First-principles data

Task: estimate the DFT-PBEsol result for Cd4SSeTe2 in #160.
Answer: incompressibility 47 GPa

Task: estimate the PET-MAD-S 1.6 (machine-learned potential) result for Sr3AsIBr2 in P4/mmm.
Answer: incompressibility 32 GPa